{"compound": "InGaZnO4", "space_group": "P2/m", "system": "W_Ga defect, Ga and Zn ordered in rows, charge +2, spin 1/2, about Cs symmetry, nucleus: In with 6 O at 2.12 to 2.29 Å, 3.69 Å from the atom with the most spin, mean of 2 alike", "method": "r²SCAN on HSE06 geometries", "remark": "sensitive to the k-mesh; the sign means little, as η is near 1", "NQCC of ¹¹⁵In [MHz]": 163}
{"compound": "cubic In2O3", "system": "Mo_In defect, charge +1, spin 1, on the In site with 6 O at a mean 2.19 Å, about C2 symmetry, nucleus: In with 6 O at 2.11 to 2.24 Å, 3.85 Å from the atom with the most spin, mean of 2 alike", "method": "hybrid DFT (HSE06)", "NQCC of ¹¹⁵In [MHz]": -140, "η_Q": 0.17, "local spin population from Voronoi analysis [electrons]": 0.001, "s contribution to the site's PAW-sphere spin magnetisation [electrons]": 0.001}